Within r²SCAN, an O atom (bonded to 2 In and 1 Ga; to 2 In, 1 Ga and 1 Zn without the defect; 3.88 Å from the defect) at interstitial H (charge -1; as a hydroxyl; nearest metals Zn at 2.4 Å, In at 2.6 Å, In at 2.6 Å, Zn at 2.8 Å and In at 3.2 Å) in a-InGaZnO4 (remark: such values missed their lab check; a learned potential made the glass; it may ionize in a larger cell; metals trap two of the electrons, and in HSE06 such forms are almost never as stable as charge +1; includes a lasting rearrangement of the glass) is found to have a ¹⁷O C_Q of 5.05 MHz and an asymmetry parameter η of the electric field gradient tensor of 0.35.